[r2SCAN ΔSCF on r2SCAN+rVV10 geometries] clean wurtzite ZnO(10-10), Cl atom (bonded to 2 Zn of the surface) of reacted SiMe3Cl (split into C3H9Si (on O) and Cl (on Zn)), surface concentration Γ = 0.75 nm⁻² (remark: its lab check passed, but had no case like this; other products may be lower): binding energy Eb of the chlorine 2p3/2 level with respect to the vacuum level of the surface without adsorbates (calibrated to one measured line) = 203.73 eV
[HSE06] 4H-silicon carbide in P63mc, hexagonal, H interstitial neighboring Mg substituting for Si, minimum-energy configuration at every charge state (remark: not checked against measurements): ΔE^f (q = +1, EF = Ev, hydrostatic, ΔV/V0 = -1.5%) = 199 meV, ΔE^f (q = +1, EF = Ev, hydrostatic, ΔV/V0 = +1.5%) = -197 meV, strain-induced shift in formation energy under -2% in-plane biaxial strain on (001), q = +1, EF = E_VBM = 581 meV, strain-induced shift in formation energy under +2% in-plane biaxial strain on (001), q = +1, EF = E_VBM = -445 meV, change in defect formation energy at -1% strain under uniaxial stress along [100] for charge state +1, most favorable orientation, Fermi level at the VBM = 158 meV, change in defect formation energy at +1% strain under uniaxial stress along [100] for charge state +1, most favorable orientation, Fermi level at the VBM = -74 meV
[r2SCAN] Si at the coincidence interface of Cu(111) with β-Si3N4(0001), one solute atom per 0.50 nm², matched at 9:1 surface cells, rotated by 0°, Si3N4 strained by -0.3% and -0.3% (remark: this method missed its lab check; an idealized interface, with no sites tried inside the Si3N4; the fracture surfaces are metastable; the conductor would break within itself first; includes a transfer of charge that parted faces wouldn't have): free-surface minus interface segregation energy per solute atom (Rice-Wang, negative = embrittling), with the solute on the Si3N4 fracture surface = -0.26 eV, W_sep(segregated) − W_sep(clean) per unit area, solute on the Si3N4 fracture surface = -0.08 J/m^2
[PBEsol on HSE06 geometries] θ-alumina, H interstitial neighboring N substituting for O, charge +1, spin 1/2, on the O site with 3 Al at a mean 1.79 Å, about C1 symmetry, nucleus: Al with 3 O at 1.72 to 1.85 Å and 1 N at 1.82 Å, 1.82 Å from the atom with the most spin (remark: this charge is never the stable one; the isotropic part lacks core polarization): isotropic hyperfine parameter a for ²⁷Al = -33.8 MHz, axial part b of the aluminum-27 hyperfine interaction (A∥ = A_iso + 2b) = -1.01 MHz
[r2SCAN + Landauer transport] tungsten incorporated on the aluminum sublattice at the Σ5 (210) symmetric tilt grain boundary about [001] in CsCl-type NiAl, solute coverage 1.36 atoms/nm² (remark: this method missed its lab check on pure metals' clean boundaries; may not be converged): solute-induced increase in specific grain boundary resistance = 0.219 fΩ m², areal resistance = 1.04 fΩ m², mean electron reflectivity = 51.3 %, area-normalized Landauer conductance = 0.4953 ×10¹⁵ S/m²
[HSE06] gallium antimonide, Cl interstitial migration, path: the lowest for long-range travel, charge -1 (remark: a rival form or path lies close; not checked against measurements): migration volume (positive if pressure raises the barrier) = 0.3 Å³, strain derivative of the migration barrier for biaxial strain in the (001) plane (tensile positive) = -1 meV/%, minimum strain derivative of the migration barrier over orientations, uniaxial stress along [110] (tensile strain positive) = -51 meV/%, largest (most positive) strain coefficient of the migration energy among orientations, under uniaxial tension along [110] = 50 meV/%
[LAK on r2SCAN geometries] Al-doped wurtzite CdSe (P6₃mc) with Al on 1.39% of the Cd sites (2.4×10²⁰ cm⁻³), ordered doping with neutral centers, lattice parameters constrained to undoped r2SCAN+rVV10 values, excluding spin-orbit coupling (remark: not checked against measurements): number of free electrons per dopant atom = 1
[G0W0@ωB97X-D3(BJ)//ωB97X-D3(BJ)] gaseous SiCl3(OiPr), name: trichloro(isopropoxy)silane: vertical ionization energy from occupied level 13 (counted from the HOMO, degenerate levels as one) = 16.1 eV, vertical ionization energy from occupied level 14 (counted from the HOMO, degenerate levels as one) = 16.7 eV, vertical ionization energy from occupied level 15 (counted from the HOMO, degenerate levels as one) = 18.5 eV